Calculated properties

Q: What does HSE06 on r2SCAN+rVV10 geometries give for Hf0.25Zr0.75O2 + 6.25 at.% Ga (cation basis), orthorhombic Pbca, antipolar, with 1.56% of O sites empty to balance the dopant charge (cell and ions relaxed to zero stress, single Zr23Hf7Ga2O63 SQS cell) (remark: not checked against measurements)?
A: The calculated band gap (counting any defect levels) is 5.24 eV.

Q: What does r2SCAN+rVV10 give for zincblende AlN with 4.17% of the anion sites occupied by As (fully relaxed Al48N46As2 supercell)?
A: The effective coordination number of aluminum is 3.9, the mean bond distance of Al to its bonded neighbours is 1.903 Å, the effective coordination number of nitrogen is 4.0, the mean bond distance of N to its bonded neighbours is 1.900 Å, the effective coordination number of arsenic is 4.0 and the mean bond distance of As to its bonded neighbours is 2.254 Å.

Task: estimate the HSE06 hybrid DFT result for an O vacancy next to 2 N incorporated in place of 2 O near the interface of an amorphous SiO2 film on amorphous InGaZnO4 in model 2 (in the amorphous InGaZnO4, 0.5 Å away from interface 2) (remark: one site in one model; involves a charge at which two N have bonded as N2 or its anion; the defect moves or rebonds away from this site).
Answer: total spin magnetisation in charge state +5 1 Bohr magnetons and max. Hirshfeld spin per atom (N, q = +5) 0.49 Bohr magnetons

Q: What does r2SCAN+rVV10 give for a single Ir adatom on monolayer WSe2 (remark: this method missed its lab check on metal adatoms)?
A: The adatom adsorption energy, E_ads = E(slab+atom) − E(slab) − E(atom) is -2.538 eV.